{"compound": "CrOF2", "space_group": "Cc, #9", "method": "r2SCAN+U", "density [g/cm³]": 4.05, "energy above competing phases [meV/atom]": 107}